We ran PBE0@PBE on ReO3-type tungsten trioxide and found that its calculated energy gap is 2.79 eV. In experiments on WO3 (γ, monoclinic I), the band gap is 2.6 eV (298 K).
We ran DFT-PBEsol on monoclinic Sc6AlN7 (space group C2/m) and found that its mean atomic volume is 10.8 A^3/atom.
When a two-dimensional (2D) nanosheet of tungsten disulfide (WS2) (in-plane ε_xx = ε_yy = +1%) is calculated with DFT-HSE06, the calculated lowest direct bandgap is 2.263 eV.
We ran DFT-PBEsol on CoPd2Ni3 (space group C2) (-2% uniaxial strain along [001]) and found that its a-axis lattice constant is 7.742 angstrom, its lattice parameter b is 4.532 angstrom, its c-axis lattice parameter is 4.767 angstrom, its mass density is 10.39 g cm⁻³, its nearest-neighbor distance averaged over all atoms is 2.487 angstrom and its shortest center-to-vertex distance in the Ni coordination polyhedron is 2.466 angstrom.
We ran PET-OMat-S (machine-learned potential) on ZnSnO3 (space group C2/m) (-1% uniaxial strain along [010]) and found that its mean atomic volume is 12.7 A^3/atom.
We ran DFT-PBEsol on cubic La3YTi4O12 (space group Im-3m) and found that its mean atomic volume is 11.8 A^3/atom.
When trigonal CoAuCu (space group P3m1) (at a pressure of 2.5 GPa) is calculated with DFT-PBE, the a-axis lattice constant is 2.726 angstrom, the c-axis lattice parameter is 12.85 angstrom, the mass density is 12.84 g cm⁻³, the nearest-neighbor distance averaged over all atoms is 2.576 angstrom, the shortest center-to-vertex distance in the Cu coordination polyhedron is 2.501 angstrom and the largest Cu–ligand distance in the first coordination shell is 2.747 angstrom.
We ran DFT-PBEsol on trigonal InAl2BSb4 (space group P3m1) and found that its heat of formation is 0.20 eV/atom.